formula	case	theory	remark	log10 k (s⁻¹) for barrier crossing from the adsorbed state, 300 °C
hydroxylated α-cristobalite SiO2(101) with 4.9 single silanols per nm²	reaction O-Cu(hfac)* + H2 → O-CuH* + Hhfac (co-reactant's ligand exchange; following O-H* + Cu(hfac)2 → O-Cu(hfac)* + Hhfac; the grafted Cu is bonded to one O of the surface), in-plane supercell area 1.63 nm²	transition-state theory on r²SCAN+rVV10	this method missed its lab check on barriers; the products lie above the transition state	1.7